Calculated properties

formula	case	method	remark	E_kin of the projectile at 1.2 fs [eV]	E_kin of the projectile at 7.1 fs [eV]	E_kin of the projectile at 13.1 fs [eV]	E_kin of the projectile at 19.4 fs [eV]	E_kin of the projectile at 24.1 fs [eV]	E_kin of the projectile at 29.8 fs [eV]
Si(100)-(2×1):Cl with one Cl per dimer Si atom	one impact of a neutral 25 eV Ar atom, incident along the normal, on a line that passes 0.51 Å from Cl 1.9 Å above the top and 0.27 Å from Si at the top, slab at 0 K, depths below the host's highest atom, negative above it	r2SCAN molecular dynamics	one trajectory, not a mean	25.01	24.93	23.87	17.39	8.49	3.26